{"compound": "Mn4MoTa", "space_group": "F-43m, No. 216", "method": "r²SCAN", "interband ε2 (3 eV)": 23, "interband ε2 (5 eV)": 12}
{"compound": "Co5Fe3", "space_group": "Im-3m, No. 229", "method": "r²SCAN", "interband ε2 (3 eV)": 19, "interband ε2 (5 eV)": 4.6}